First-principles data

[RPBE on r2SCAN+rVV10 geometries] single Li atom on freestanding pristine monolayer 1H-WS₂ (remark: the same calculation in r2SCAN+rVV10 missed its lab check): binding strength at the deepest site, measured from the isolated atom (positive if bound) = 0.95 eV, transition-state energy for penetration relative to the free atom = 3.74 eV
[RPBE on rescaled r2SCAN geometries] cubic copper (space group Fm-3m), substitutional Si-Si pair on Cu sites, 108-site cell, d_pair = 4.40 Å, site-to-site distance 4.37 Å, 2 host neighbors in common (remark: the same calculation in r2SCAN missed its lab check on indium's pairs in Cu and Ag; may not be converged with the k-mesh): E_bind (> 0 attractive, < 0 repulsive) = 0.013 eV
[r2SCAN] cubic tantalum metal (space group Im-3m), pair of hydrogen and nitrogen interstitials, 108-atom host supercell, solutes separated by 2.13 Å, 3 host atoms adjacent to both, 4 tantalum atoms around H and 6 around N (remark: not checked against measurements): E_bind (> 0 attractive, < 0 repulsive) = -0.496 eV
[HSE06+rVV10 on r2SCAN+rVV10 geometries] Fe single atom on suspended monolayer h-BN with a single V_B defect (remark: the same calculation in r2SCAN+rVV10 missed its lab check): binding strength at the deepest site, measured from the isolated atom (positive if bound) = 8.46 eV, transition-state energy for penetration relative to the free atom = -7.51 eV, ΔE at the most stable site, relative to an adatom on the defect-free sheet = -8.47 eV, transition-state energy for passing through the sheet, relative to an adatom on the pristine sheet = -7.52 eV
[RPBE on r2SCAN+rVV10 geometries] one Ag atom on a free-standing pristine ZrS₂ monolayer with the octahedral 1T structure (remark: the same calculation in r2SCAN+rVV10 missed its lab check): binding strength at the deepest site, measured from the isolated atom (positive if bound) = 0.87 eV
[rev-vdW-DF2] one rhenium atom on an unsupported 1H-phase TaS₂ monolayer with one sulfur vacancy on the upper side (remark: the same calculation in r2SCAN+rVV10 missed its lab check; a second code binds it more weakly): binding strength at the deepest site, measured from the isolated atom (positive if bound) = 5.64 eV, transition-state energy for penetration relative to the free atom = -3.36 eV
[RPBE on r2SCAN+rVV10 geometries] isolated V atom on substrate-free single-layer h-BN with a 21.8° misorientation tilt boundary of pentagons and heptagons having homonuclear B-B bonds (remark: the same calculation in r2SCAN+rVV10 missed its lab check): binding strength at the deepest site, measured from the isolated atom (positive if bound) = 0.87 eV, transition-state energy for penetration relative to the free atom = 0.83 eV, ΔE at the most stable site, relative to an adatom on the defect-free sheet = -0.59 eV, transition-state energy for passing through the sheet, relative to an adatom on the pristine sheet = 1.11 eV
[HSE06+rVV10 on r2SCAN+rVV10 geometries] single Au atom on unsupported 1H-phase WS₂ monolayer with one substitutional O at an upper-face S site (remark: the same calculation in r2SCAN+rVV10 missed its lab check): binding strength at the deepest site, measured from the isolated atom (positive if bound) = 0.73 eV, transition-state energy for penetration relative to the free atom = 5.78 eV, ΔE at the most stable site, relative to an adatom on the defect-free sheet = 0.00 eV, transition-state energy for passing through the sheet, relative to an adatom on the pristine sheet = 6.51 eV
[RPBE on r2SCAN+rVV10 geometries] single Mo adatom on free-standing pristine monolayer h-BN under 4% biaxial tensile strain (remark: the same calculation in r2SCAN+rVV10 missed its lab check): binding strength at the deepest site, measured from the isolated atom (positive if bound) = -0.12 eV, transition-state energy for penetration relative to the free atom = 4.54 eV
[RPBE on rescaled r2SCAN geometries] tetragonal copper dialuminide (space group I4/mcm), pair of nitrogen and oxygen interstitials, theta-phase structure, 96 sites per supercell, 2.65 Å from each other, 2 bridging host atoms, aluminum coordination 4-fold at N and 4-fold at O (remark: not checked against measurements): E_bind (> 0 attractive, < 0 repulsive) = 0.196 eV
[r2SCAN+rVV10] one Mo atom on free-standing graphene with a six-atom hole (one ring) whose 6 rim atoms each carry one F (remark: this method missed its lab check; a lower state that displaces an atom of the sheet isn't counted): binding strength at the deepest site, measured from the isolated atom (positive if bound) = 0.64 eV, energy change on moving one Mo atom from the bulk to its most stable site = 5.35 eV, ΔE at the most stable site, relative to an adatom on the defect-free sheet = -0.34 eV
[RPBE on rev-vdW-DF2 geometries] one gallium atom on an unsupported 1H-phase TaS₂ monolayer with one sulfur vacancy on the upper side (remark: the same calculation in r2SCAN+rVV10 missed its lab check; a site away from the opening is lower): binding strength at the deepest site, measured from the isolated atom (positive if bound) = 2.27 eV, ΔE at the most stable site, relative to an adatom on the defect-free sheet = 0.41 eV
[RPBE on r2SCAN+rVV10 geometries] one Ir atom on free-standing monolayer 1H-MoTe2 with one Te vacancy in the upper face (remark: the same calculation in r2SCAN+rVV10 missed its lab check): binding strength at the deepest site, measured from the isolated atom (positive if bound) = 5.61 eV, transition-state energy for penetration relative to the free atom = -2.68 eV, ΔE at the most stable site, relative to an adatom on the defect-free sheet = -2.89 eV, transition-state energy for passing through the sheet, relative to an adatom on the pristine sheet = 0.04 eV
[HSE06+rVV10 on r2SCAN+rVV10 geometries] single Sb atom on unsupported 1H-phase MoSe₂ monolayer with one Mo atom removed (remark: the same calculation in r2SCAN+rVV10 missed its lab check): binding strength at the deepest site, measured from the isolated atom (positive if bound) = 4.95 eV, ΔE at the most stable site, relative to an adatom on the defect-free sheet = -4.61 eV
[RPBE on rescaled r2SCAN geometries] cubic elemental silver (space group Fm-3m), Cu-In complex formed by replacing two Ag atoms with one Cu and one In, 108-site cell, d_pair = 5.02 Å, site-to-site distance 5.03 Å, 2 host neighbors in common (remark: the same calculation in r2SCAN missed its lab check on indium's pairs in Cu and Ag): E_bind (> 0 attractive, < 0 repulsive) = 0.002 eV
[r2SCAN+rVV10] one Ti atom adsorbed on freestanding graphene with an SW defect (remark: this method missed its lab check): binding strength at the deepest site, measured from the isolated atom (positive if bound) = 2.69 eV, transition-state energy for penetration relative to the free atom = 0.45 eV, energy change on moving one Ti atom from the bulk to its most stable site = 2.18 eV, ETS for penetration vs. bulk Ti = 5.32 eV, ΔE at the most stable site, relative to an adatom on the defect-free sheet = -1.19 eV, transition-state energy for passing through the sheet, relative to an adatom on the pristine sheet = 1.94 eV
[rev-vdW-DF2 on r2SCAN+rVV10 geometries] one In atom on free-standing pristine monolayer 1T-ZrS2 (remark: the same calculation in r2SCAN+rVV10 missed its lab check): binding strength at the deepest site, measured from the isolated atom (positive if bound) = 2.49 eV
[RPBE on r2SCAN+rVV10 geometries] one Ru atom on free-standing graphene with a 555-777 divacancy (remark: the same calculation in r2SCAN+rVV10 missed its lab check): binding strength at the deepest site, measured from the isolated atom (positive if bound) = 2.46 eV, transition-state energy for penetration relative to the free atom = 0.85 eV, ΔE at the most stable site, relative to an adatom on the defect-free sheet = -1.55 eV, transition-state energy for passing through the sheet, relative to an adatom on the pristine sheet = 1.77 eV
[HSE06+rVV10 on r2SCAN+rVV10 geometries] one tin atom on an unsupported 1H-phase MoS₂ monolayer with one sulfur vacancy on the upper side (remark: the same calculation in r2SCAN+rVV10 missed its lab check): binding strength at the deepest site, measured from the isolated atom (positive if bound) = 3.82 eV, transition-state energy for penetration relative to the free atom = 3.10 eV, ΔE at the most stable site, relative to an adatom on the defect-free sheet = -2.67 eV, transition-state energy for passing through the sheet, relative to an adatom on the pristine sheet = 4.25 eV
[HSE06+rVV10 on r2SCAN+rVV10 geometries] single Y atom on freestanding monolayer 1H-MoS₂ with one Mo and three adjacent S atoms removed from the upper face (remark: the same calculation in r2SCAN+rVV10 missed its lab check): binding strength at the deepest site, measured from the isolated atom (positive if bound) = 7.04 eV, transition-state energy for penetration relative to the free atom = -6.37 eV, ΔE at the most stable site, relative to an adatom on the defect-free sheet = -4.45 eV, transition-state energy for passing through the sheet, relative to an adatom on the pristine sheet = -3.78 eV
[rev-vdW-DF2 on r2SCAN+rVV10 geometries] one Al atom on free-standing monolayer 1H-WS2 with a vacancy of one W and all its six S neighbours (remark: the same calculation in r2SCAN+rVV10 missed its lab check; the empty opening is metastable): binding strength at the deepest site, measured from the isolated atom (positive if bound) = 6.93 eV, ΔE at the most stable site, relative to an adatom on the defect-free sheet = -5.89 eV
[rev-vdW-DF2 on r2SCAN+rVV10 geometries] one Cs atom on free-standing monolayer h-BN with a four-atom hole (one N and its three neighbours) whose 6 rim atoms are replaced by O (remark: the same calculation in r2SCAN+rVV10 missed its lab check): binding strength at the deepest site, measured from the isolated atom (positive if bound) = 0.94 eV, transition-state energy for penetration relative to the free atom = 0.74 eV, ΔE at the most stable site, relative to an adatom on the defect-free sheet = -0.64 eV, transition-state energy for passing through the sheet, relative to an adatom on the pristine sheet = 1.04 eV
[HSE06+rVV10 on r2SCAN+rVV10 geometries] one Nb atom on free-standing pristine monolayer 1H-WS2 (remark: the same calculation in r2SCAN+rVV10 missed its lab check; a lower state that displaces an atom of the sheet isn't counted): binding strength at the deepest site, measured from the isolated atom (positive if bound) = 2.10 eV
[r2SCAN] Mo (space group Im-3m), Ti-N pair (Ti on Mo's site and interstitial N), 108-site supercell, 3.52 Å apart, sharing 2 host neighbours, N beside 6 Mo (remark: not checked against measurements; the interaction reaches far, so further shells and periodic images may matter): E_bind (> 0 attractive, < 0 repulsive) = 0.085 eV
[RPBE on r2SCAN+rVV10 geometries] one Pt atom on free-standing monolayer 1H-WSe2 with two Se vacancies, one in each face and as close as they can be (remark: the same calculation in r2SCAN+rVV10 missed its lab check): binding strength at the deepest site, measured from the isolated atom (positive if bound) = 4.38 eV, ΔE at the most stable site, relative to an adatom on the defect-free sheet = -2.64 eV
[rev-vdW-DF2 on r2SCAN+rVV10 geometries] single Hf adatom on suspended graphene with a tetravacancy made by removing one C atom and its three neighbours, each of its 6 edge atoms terminated by one H (remark: the same calculation in r2SCAN+rVV10 missed its lab check; a lower state that displaces an atom of the sheet isn't counted): binding strength at the deepest site, measured from the isolated atom (positive if bound) = 3.47 eV, ΔE at the most stable site, relative to an adatom on the defect-free sheet = -1.85 eV
[HSE06+rVV10 on r2SCAN+rVV10 geometries] Mn/1T-PtSe₂ monolayer with one upper-face Se monovacancy (one Mn atom, no substrate) (remark: the same calculation in r2SCAN+rVV10 missed its lab check): binding strength at the deepest site, measured from the isolated atom (positive if bound) = 3.90 eV, ΔE at the most stable site, relative to an adatom on the defect-free sheet = -2.15 eV
[rev-vdW-DF2 on r2SCAN+rVV10 geometries] Mn/1T-TiS₂ monolayer with one upper-face S monovacancy (one Mn atom, no substrate) (remark: the same calculation in r2SCAN+rVV10 missed its lab check; a site away from the opening is lower): binding strength at the deepest site, measured from the isolated atom (positive if bound) = 3.30 eV, ΔE at the most stable site, relative to an adatom on the defect-free sheet = 0.18 eV
[r2SCAN+rVV10] Sb (single atom) / free-standing 1L h-BN with tetravacancy (1 B + 3 adjacent atoms missing) (remark: this method missed its lab check): binding strength at the deepest site, measured from the isolated atom (positive if bound) = 1.77 eV, transition-state energy for penetration relative to the free atom = 0.75 eV, energy change on moving one Sb atom from the bulk to its most stable site = 1.02 eV, ETS for penetration vs. bulk Sb = 3.54 eV, ΔE at the most stable site, relative to an adatom on the defect-free sheet = -1.61 eV, transition-state energy for passing through the sheet, relative to an adatom on the pristine sheet = 0.91 eV
[RPBE on r2SCAN+rVV10 geometries] one W adatom on freestanding perfect 1H-WSe₂ monolayer with the in-plane lattice expanded by 6% biaxially (remark: the same calculation in r2SCAN+rVV10 missed its lab check): binding strength at the deepest site, measured from the isolated atom (positive if bound) = 4.98 eV, transition-state energy for penetration relative to the free atom = -2.26 eV
[rev-vdW-DF2 on r2SCAN+rVV10 geometries] single Ni atom on free-standing ML 1H-WS₂ with one empty S column (remark: the same calculation in r2SCAN+rVV10 missed its lab check): binding strength at the deepest site, measured from the isolated atom (positive if bound) = 4.17 eV, transition-state energy for penetration relative to the free atom = -1.45 eV, ΔE at the most stable site, relative to an adatom on the defect-free sheet = -1.01 eV, transition-state energy for passing through the sheet, relative to an adatom on the pristine sheet = 1.71 eV
[rev-vdW-DF2 on r2SCAN+rVV10 geometries] one Cd atom on free-standing monolayer h-BN with a six-atom hole (one ring) whose 6 rim atoms each carry one H (remark: the same calculation in r2SCAN+rVV10 missed its lab check): binding strength at the deepest site, measured from the isolated atom (positive if bound) = 0.12 eV, transition-state energy for penetration relative to the free atom = 1.76 eV, ΔE at the most stable site, relative to an adatom on the defect-free sheet = 0.01 eV, transition-state energy for passing through the sheet, relative to an adatom on the pristine sheet = 1.89 eV